Simulation summary

With DFT (PBE), we obtain for the cesium tungsten selenide CsW$_{2}$Se$_{6}$ in Fd$\bar{3}$m a V/N of 32.5 Å³/atom.
Calculations on Cd$_{2}$Sn$_{2}$AsP$_{3}$ in Cm with DFT (PBEsol) (remark: doubtful: it includes the strain energy of another functional's geometry) yield a ΔH$_{f}$ of -0.05 eV/atom.
With DFT (PBEsol), we obtain for ZrTiSiGe in Pm a density of states N(E) averaged over approximately E$_{F}$ ± 0.4 eV of 0.407 states/eV per atom.
With DFT (r2SCAN), we obtain for Co6PtNi in P-6m2 a lattice constant a of 5.086 Å, a lattice constant c of 4.057 Å, a calculated density of 11.10 g cm⁻³ and a mean NN distance of 2.461 Å.
With DFT (PBE), we obtain for PbSi2C3 in Imm2 (+1.6% uniaxial strain along [010]) a V/N of 12.9 Å³/atom.
Calculations on Cs$_{2}$TeBrF$_{6}$ in Fm$\bar{3}$m with r²SCAN+D4 yield a density of states N(E) averaged over approximately E$_{F}$ ± 0.2 eV of 0.406 states/eV per atom.
With EAM (force field), we obtain for intermetallic CoNi$_{2}$Cu$_{3}$ in Pmmm (-2% [010] uniaxial strain) an elastic strain energy of 1.476 meV/atom and an applied uniaxial stress (σ > 0 for tension) of -2.006 GPa.
Calculations on InTeI in P21/c with r²SCAN+D3(BJ) yield an avg. NN distance at the In site (4 neighbors) of 2.895 Å.